First-principles data

At the r2SCAN+D4 level, bismuth antimonide [R3m] (orbitals: Bi Sb) shows a share of Bi p at the bottom of a free layer's empty states of 44 %, a share of Sb s at the bottom of a free layer's empty states of 3 % and a share of Sb p at the bottom of a free layer's empty states of 44 %.